Simulation summary

1. Ag2CrFeO4 in C2: PBE+U average volume per atom 12.7 Å³/atom
2. cubic CSiO4 in #216: SevenNet-0+D3(BJ) (machine-learned potential) longitudinal acoustic velocity (polycrystalline average) 11.62 km/s, transverse wave speed cT in a polycrystalline solid 5.595 km/s, Debye temperature derived from elastic moduli 784.3 K
3. monoclinic ordered PdGe0.125Si0.875 in #6, lattice fixed to that of Ni8GeSi7: PBE mean nearest-neighbour distance 2.341 Å, mean Pd-site bond distance (CN = 10) 2.508 Å
4. monoclinic CsGaTe2 in #15, -3% biaxial strain parallel to (010): PBEsol energy relative to the unstrained structure 7.407 meV/atom, average in-plane stress (σxx + σyy)/2 (tensile > 0) -1.033 GPa
5. orthorhombic Re2MoO9 in #65: PET-OMAD-S (machine-learned potential) G_Hill 111.7 GPa, Young's modulus (Voigt–Reuss–Hill average) 277.9 GPa
6. AgInSe2 in R-3m: r2SCAN (remark: doubtful: it includes the strain energy of another functional's geometry) ΔE (vs. I-42d phase) 71.15 meV/atom
7. tetragonal Ba3HfTi2O9 in #99, ε_[001] = -3%, uniaxial: r²SCANh calculated VBM–CBM gap 2.89 eV
8. Ta2CN in P4/mmm: PET-OMAD-S (machine-learned potential) (remark: without LO-TO splitting) highest optical phonon frequency at Γ 604 cm^-1